{"compound": "Heusler AlNbCo2", "method": "DFT-r2SCAN", "shear modulus [GPa]": 111, "Young's modulus [GPa]": 282}
{"compound": "orthorhombic ZnSrSe2", "space_group": "Pmn2_1", "method": "r2SCAN+rVV10", "shear modulus [GPa]": 24, "Young's modulus [GPa]": 62}
{"compound": "trigonal LiGeSbTe3", "space_group": "P3m1", "method": "DFT-r2SCAN", "shear modulus [GPa]": 17, "Young's modulus [GPa]": 43}
{"compound": "orthorhombic ScMgGdO4", "space_group": "Pnma", "method": "DFT-r2SCAN", "shear modulus [GPa]": 93, "Young's modulus [GPa]": 234}
{"compound": "rhombohedral Ni3Se2", "space_group": "R32", "method": "DFT-r2SCAN", "shear modulus [GPa]": 54, "Young's modulus [GPa]": 140}
{"compound": "Li5InS4", "space_group": "P21/m", "method": "r2SCAN+rVV10", "shear modulus [GPa]": 17, "Young's modulus [GPa]": 45}
{"compound": "monoclinic Pb2Te3", "space_group": "C2/c", "method": "r2SCAN+rVV10", "shear modulus [GPa]": 14, "Young's modulus [GPa]": 36}
{"compound": "hexagonal ordered Hg0.25Cd0.75", "space_group": "P6_3/mmc", "method": "DFT-r2SCAN", "shear modulus [GPa]": 11, "Young's modulus [GPa]": 30}